Computed values

The (311) surface of SmYCo4 (F-43m) was studied in r²SCAN, where its surface energy equals 1.42 J m⁻².
Within r²SCAN+rVV10, the (010) surface of Bi2O2S (Pnnm) is found to have a surface energy of 0.66 J m⁻².